First-principles data

compound	symmetry	case	method	result
MoF5	C2/c	-	HISS	calculated electronic band gap 3.14 eV
BTe	Fmm2, #42	-	PET-MAD-S 1.6+D3(BJ) (machine-learned potential)	volume 20.9 Å³/atom
Ba2AuSb	Fm-3m	-	GGA-PBEsol	calculated electronic band gap 0.55 eV
SrCu₂Sn₂	C2/m, #12	uniaxially strained by -1% along [001]	r²SCAN	electronic density of states near the Fermi level (within about 0.2 eV) 0.395 states/eV per atom; ΔE vs. the undeformed cell 0.617 meV/atom; uniaxial stress (tension positive) -0.861 GPa